{"formula": "3C-SiC", "sg": "F-43m", "case": "Ag on Si's site, 3C polytype, charge +1, spin 1, about C3v symmetry, nucleus: Si with 4 C at 1.88 to 1.89 Å, 1.88 Å from the atom with the most spin, mean of 3 alike", "xc": "DD-PBE0 on HSE06 geometries", "remark": "the isotropic part lacks core polarization", "isotropic hyperfine interaction with the ²⁹Si nucleus [MHz]": 8.82, "²⁹Si anisotropic hyperfine parameter b (with A∥ = a + 2b) [MHz]": 0.13}